Simulation summary

| crystal | space group | system | functional | result |
|---|---|---|---|---|
| niobium diselenide | P6_3/mmc | atomically thin sheet, 2L | PBE+D3(BJ) | mean distance to the nearest neighbour 2.592 Å; height between the outermost atoms 9.496 Å; mean spacing of the layers 6.120 Å |
| VNbO4 | P-42_1m | (100) slab, 4.7 Å slab | DFT-PBE | mean distance to the nearest neighbour 1.867 Å; distance between the film's outermost nuclei 4.500 Å; shortest distance between two atoms 1.835 Å |
| W2Mo | Fmmm | (010) slab, 11.1 Å slab | DFT-PBEsol | mean distance to the nearest neighbour 2.668 Å; distance between the film's outermost nuclei 8.752 Å; shortest distance between two atoms 2.646 Å |
| anti-CdI2-type dititanium oxide | - | (11-20) slab, 7.4 Å slab | DFT-PBE | mean distance to the nearest neighbour 2.033 Å; distance between the film's outermost nuclei 5.781 Å; shortest distance between two atoms 1.965 Å |
| HfZrSi2 | - | (001)-oriented slab, around 12 Å in thickness, indices relative to the ordered structure's axes, outermost Zr exchanged for Sc | DFT-PBEsol | mean distance to the nearest neighbour 2.544 Å; height between the outermost atoms 11.16 Å; distance from a replaced site to the nearest atom of the rest of the film 2.619 Å |
| NbZrN2 | P-6m2 | (11-20) slab, 4.6 Å slab | DFT-PBEsol | mean distance to the nearest neighbour 2.038 Å; distance between the film's outermost nuclei 2.977 Å; shortest distance between two atoms 1.975 Å |
| LiYGa4 | P-6m2 | (11-20) slab, 4.4 Å slab | DFT-PBE | mean distance to the nearest neighbour 2.730 Å; distance between the film's outermost nuclei 2.440 Å; shortest distance between two atoms 2.638 Å |
| AuCoAs2 | P-3m1 | (11-20) surface, 5.8 Å film | DFT-PBE | mean distance to the nearest neighbour 2.410 Å; distance between the film's outermost nuclei 3.887 Å; shortest distance between two atoms 2.289 Å |
| LaZn2InAs | P4/nmm | (100) surface, 7.1 Å film | DFT-PBE | mean distance to the nearest neighbour 2.777 Å; distance between the film's outermost nuclei 5.251 Å; shortest distance between two atoms 2.600 Å |
| ZrTiSi4 | Amm2 | (010) slab, 5.4 Å slab | DFT (LDA) | mean distance to the nearest neighbour 2.495 Å; distance between the film's outermost nuclei 3.839 Å; shortest distance between two atoms 2.373 Å |
| bismuth antimonate | Cmmm | (010) slab, 11.2 Å slab | DFT-PBE | mean distance to the nearest neighbour 2.082 Å; distance between the film's outermost nuclei 9.775 Å; shortest distance between two atoms 1.948 Å |
| LiInSe2 | Pna21 | (010) surface, 12.8 Å film | DFT-PBE | mean distance to the nearest neighbour 2.552 Å; distance between the film's outermost nuclei 11.16 Å; shortest distance between two atoms 2.467 Å |
| Cd3Se2Te | Cmc2_1 | (110) slab, 13.0 Å slab | DFT (r2SCAN) | mean distance to the nearest neighbour 2.648 Å; distance between the film's outermost nuclei 12.23 Å; shortest distance between two atoms 2.549 Å |
| ZrTi2N3 | Immm | (001) slab, 13.9 Å slab | DFT-PBE | mean distance to the nearest neighbour 2.115 Å; distance between the film's outermost nuclei 12.34 Å; shortest distance between two atoms 2.021 Å |
| Ga2SeS | P-3m1 | atomically thin sheet, 2L | PBE+D3(BJ) | mean distance to the nearest neighbour 2.409 Å; height between the outermost atoms 12.52 Å; mean spacing of the layers 7.714 Å |
| PtPdGeSi | P2_1/m | (010) slab, 5.4 Å slab | DFT-PBEsol | mean distance to the nearest neighbour 2.393 Å; distance between the film's outermost nuclei 3.620 Å; shortest distance between two atoms 2.346 Å |
| aluminum tantalate | P2/c | (001) slab, 4.9 Å slab | DFT-PBEsol | mean distance to the nearest neighbour 1.833 Å; distance between the film's outermost nuclei 4.047 Å; shortest distance between two atoms 1.814 Å |
| Ge2SSe | P2_1/m | atomically thin sheet, 3L | rev-vdW-DF2 | mean distance to the nearest neighbour 2.486 Å; height between the outermost atoms 13.38 Å; mean spacing of the layers 5.377 Å |
| Fe2SeTe | P-6m2 | (11-20) slab, 8.0 Å slab | DFT-PBE | mean distance to the nearest neighbour 2.485 Å; distance between the film's outermost nuclei 8.568 Å; shortest distance between two atoms 2.389 Å |
| Al3PSb2 | Imm2 | (100) slab, 8.4 Å slab | DFT-PBEsol | mean distance to the nearest neighbour 2.453 Å; distance between the film's outermost nuclei 7.033 Å; shortest distance between two atoms 2.325 Å |
| Zn3O2S | Imm2 | (100) slab, 3.5 Å slab | DFT-PBE | mean distance to the nearest neighbour 1.954 Å; distance between the film's outermost nuclei 3.275 Å; shortest distance between two atoms 1.890 Å |
| WMo2S3Se3 | Cm | atomically thin sheet, 2L | PBE+D3(BJ) | mean distance to the nearest neighbour 2.444 Å; height between the outermost atoms 9.670 Å; mean spacing of the layers 6.244 Å |
| ZrTi4N5 | I4/m | (001) slab, 8.7 Å slab | DFT-PBE | mean distance to the nearest neighbour 2.050 Å; distance between the film's outermost nuclei 6.627 Å; shortest distance between two atoms 1.979 Å |
| AuCuSn2 | Pnnm | (010) slab, 3.6 Å slab | DFT (LDA) | mean distance to the nearest neighbour 2.603 Å; distance between the film's outermost nuclei 1.806 Å; shortest distance between two atoms 2.593 Å |